First-principles data

the reaction Rh(MeCp)(chd)* + O* → Rh(cyclo[CH2CHCHCHCHCH])(MeCp)* + OH* on Rh(111) precovered with 7.6 O per nm² (1.57 nm² cell, chd: 1,3-cyclohexadiene) was studied in harmonic transition-state theory on rev-vdW-DF2 (remark: this method missed its lab check on clean surfaces' barriers; includes a transfer of charge that depends on the cell, and is probably overstated; the layer has a lower arrangement that the search missed; the layer rearranges into a higher form than its reference, and a lower one may exist; the search may have missed a lower arrangement of the layer; may be too fast, as any rise to the separated fragments isn't counted), where its log10 of the forward rate constant in s⁻¹ at 200 °C, per site at unit coverages equals 7.8, its log10 of the forward rate constant in s⁻¹ at 300 °C, per site at unit coverages equals 8.7 and its log10 of the forward rate constant in s⁻¹ at 400 °C, per site at unit coverages equals 9.3.

the reaction Ru(cyclo[C(CH(CH3)2)CHCHC(CH2)CHCH])(chd)* → Ru(chd)* + cyclo[C(CH(CH3)2)CHCHC(CH2)CHCH]* on Ru(0001) (chd: 1,3-cyclohexadiene) was studied in harmonic transition-state theory on r2SCAN+rVV10//rev-vdW-DF2 (remark: the same calculation in rev-vdW-DF2 missed its lab check on barriers; an adsorbate's ring lies on the surface, and has nearly left its metal), where its lg(k_fwd/s⁻¹) at 200 °C equals 3.2, its lg(k_fwd/s⁻¹) at 300 °C equals 4.9 and its lg(k_fwd/s⁻¹) at 400 °C equals 6.1.

the decomposition of surface-bound CHCHCHCHCCH to surface-bound CHCHCCHCCH and hydrogen adatom on Ir(100) was studied in harmonic transition-state theory on r2SCAN+rVV10//rev-vdW-DF2 (remark: the same calculation in rev-vdW-DF2 missed its lab check on barriers), where its lg(k_fwd/s⁻¹) at 200 °C equals 8.1, its lg(k_fwd/s⁻¹) at 300 °C equals 9.0, its lg(k_fwd/s⁻¹) at 400 °C equals 9.7 and its log10(k_rev/s⁻¹) at 300 °C, per site at unit coverages equals 5.6.